Task: estimate the r²SCAN result for cubic Mn4MoZn in F-43m.
Answer: lightness in the CIE L*a*b* color space 84, CIELAB a* -1, b* value 4 and CIELAB chroma 4

Q: What does r²SCAN give for Cu3Sn in Pm-3m?
A: The lightness in the CIE L*a*b* color space is 90, the CIELAB a* is -2, the b* value is 18 and the CIELAB chroma is 18.

Task: estimate the r²SCAN result for tetragonal Ba2PtSn4Zn3 in P-4m2.
Answer: lightness in the CIE L*a*b* color space 80, CIELAB a* -3, b* value 4 and CIELAB chroma 5

Q: What does r²SCAN give for orthorhombic CuMg2Zn in Cmcm?
A: The lightness in the CIE L*a*b* color space is 92, the CIELAB a* is 0.00, the b* value is 3 and the CIELAB chroma is 3.

Q: What does r²SCAN give for Sr2Zn3Ga2 in C2/m?
A: The lightness in the CIE L*a*b* color space is 77, the CIELAB a* is 6, the b* value is 4 and the CIELAB chroma is 7.

Q: What does r²SCAN give for tetragonal As2Pd2Sr in P4/nmm?
A: The lightness in the CIE L*a*b* color space is 79, the CIELAB a* is -2, the b* value is 30 and the CIELAB chroma is 30.

Q: What does r²SCAN give for HfTiSnC in P63mc?
A: The lightness in the CIE L*a*b* color space is 74, the CIELAB a* is 1, the b* value is -1 and the CIELAB chroma is 2.

Q: What does r²SCAN give for tetragonal Pt2Sn in I4/mmm?
A: The lightness in the CIE L*a*b* color space is 79, the CIELAB a* is -1, the b* value is 3 and the CIELAB chroma is 3.